HSE06, on r²SCAN's cells predicts that TlScS2 (P6_3/mmc) has a HSE06 gap's change for 1% of stretch in the plane of 40 meV. HSE06, on r²SCAN+rVV10's cells gives LiZnSb (F-43m) (plane: (1 1 1)) a HSE06 gap's change for 1% of stretch in the plane of -219 meV.